First-principles data

At the r2SCAN on r2SCAN+rVV10 geometries level, a surface Hf atom (bonded to 7 O, and to N of the adsorbate; 1.3 Å below the adsorbate-free surface's top heavy atom) beside intact adsorbed N2H4 on surface-hydroxylated m-HfO2(001) (7.6 OH_br/nm²) (coverage 0.95 × 10¹⁴ cm⁻²) shows a net Bader charge of the hafnium atom in the ground state of 2.66 e and a final-state Bader charge of Hf, including the core-hole charge of 2.79 e.